## amorphous indium gallium zinc oxide with an atomic ratio of In:Ga:Zn = 3:1:2, O atom (bonded to 2 In, 1 Ga and 1 Zn; 2.96 Å from the defect) at an O vacancy holding two H (charge +2; as one H on metal and a hydroxyl; the missing O was bonded to 4 In; nearest metals In at 2.0 Å, In at 2.2 Å, In at 2.3 Å, In at 2.5 Å and Ga at 3.5 Å)
LAK on r²SCAN geometries results
remark: such values missed their lab check; a learned potential made the glass; includes a lasting rearrangement of the glass
C_Q(¹⁷O): 2.62 MHz

## AlRu [Pm-3m, no. 221], freestanding (111) thin film (t = 1.12 nm), 13 atomic layers, both faces Al-terminated, with 6.5 N atoms/nm² adsorbed in an ordered layer on the top face, 300 K, current along [10-1]
r²SCAN results
remark: not checked against measurements; the adsorbed layer is unstable against desorbing as molecules
ballistic conductance per width G/W at -0.2 eV relative to the Fermi level: 10.4 G₀/nm
ballistic conductance per width G/W at -0.1 eV relative to the Fermi level: 9.22 G₀/nm
ballistic conductance per width G/W at +0.1 eV relative to the Fermi level: 7.94 G₀/nm
ballistic conductance per width G/W at +0.2 eV relative to the Fermi level: 6.26 G₀/nm

## the gas-phase dissociative electron attachment e⁻ + CF3CF2CHF2 → C2F5 + CHF2⁻, parent molecule: 1,1,1,2,2,3,3-heptafluoropropane
B2GP-PLYP-D3(BJ)//ωB97X-D3(BJ) results
remark: not checked against measurements
thermochemical threshold at 0 K: 3.17 eV

## gaseous SiMe(OMe), name: methoxo(methyl)silicon
ωB97M-V//ωB97X-D3(BJ) results
remark: more diffuse functions might bind the anion more; the ion is at best metastable
Si 3p character of the excess-electron orbital in the relaxed anion: 85 %
O 2p character of the excess-electron orbital in the relaxed anion: 6 %
share of the attached electron's orbital in the relaxed anion not accounted for by the isolated atoms' occupied shells: 5 %
rms radius of the anion orbital holding the extra electron after geometry relaxation: 2.3 Å

## BAs [F-43m, no. 216], in tension along [110], other stresses relaxed
RPBE results
σ_true (tension, ε = 30%): 28.5 GPa

## the aqueous cleavage of the Ta-O bond of TaO(OH)2-OTaO(OH)2 (a cluster model of Ta2O5) by Cl⁻, 3 further explicit waters, etchant at 1 mol/L, a path on which the metal first binds the new group
ωB97M-V/C-PCM//B3LYP-D4 results
remark: this method missed its lab check; the metal has fewer neighbors than in many solids, so may react far more easily than its film; the metal may hold too few waters; ωB97M-V's barriers on metals are below measured ones; forms with a further bridge, which can be much lower, were left out
overall free-energy barrier ΔG‡ (25 °C, largest climb from the reactants or any earlier minimum, even an off-pathway one): 76.4 kJ/mol
log10 of the pseudo-first-order Eyring rate constant per bond in s⁻¹ at 25 °C and 1 mol/L etchant: -0.6

## interstitial H at the coincidence interface of Al3Sc(111) with Ti(0001), one solute atom per 0.87 nm², matched at 1:4 surface cells, rotated by 0°, Ti strained by -1.6% and -1.6%
PBEsol results
remark: not checked against measurements; an idealized interface, with no sites tried inside the Ti
lowest segregation energy relative to an interstitial site in bulk Al3Sc (negative = favored): -1.34 eV

## monoclinic ZrO2 [P21/c, no. 14], As_O defect, charge 0, spin 1/2, on the O site with 3 Zr at a mean 2.09 Å, about C1 symmetry, nucleus: O with 3 Zr at 2.03 to 2.29 Å, 2.62 Å from the atom with the most spin
HSE06 results
remark: this charge is never the stable one
smallest-magnitude principal value of the ¹⁷O hyperfine tensor: -9.73 MHz
¹⁷O principal hyperfine coupling constant (middle by magnitude): -9.91 MHz
largest-magnitude principal value of the ¹⁷O hyperfine tensor: -45.0 MHz
core-polarisation term of the isotropic ¹⁷O HFCC: 9.80 MHz